Simulation summary

Q: What does r²SCAN give for Y3Rh5B2 (P4/mbm)?
A: The bulk modulus B$_0$ is 155 GPa.

Q: What does r²SCAN give for Zr2ON2 (C2/m)?
A: The average electron effective mass is 0.57 m₀.

Q: What does r²SCAN give for hexagonal B$_3$Ir$_7$Y$_2$ (P6/mmm)?
A: The electronic density of states N(E$_F$) with SO coupling is 0.51 per eV per atom and the cohesive energy per atom with spin-orbit coupling (SOC) is 6.60 eV atom⁻¹.

Q: What does r2SCAN+rVV10 give for triclinic C$_{20}$H$_{32}$Cl$_2$CuN$_4$O$_{12}$ (P$\bar{1}$)?
A: The modulus of the chlorine nuclear quadrupole coupling e²Qq/h is 4.49 MHz and the maximum chlorine nuclear quadrupole resonance (NQR) frequency is 2.29 MHz.